Calculated properties

Mo(110) surface carrying 21.5 adsorbed fluorine atoms per nm², with no termination before adsorption, reaction F(g) → F(surface), periodic surface cell, 0.84 nm² in area; rev-vdW-DF2//r²SCAN+rVV10 (remark: r2SCAN+rVV10 missed its lab check; a rebuilt layer, which a real surface needn't reach); mean differential reaction energy over the range from zero to this coverage: -4.75 eV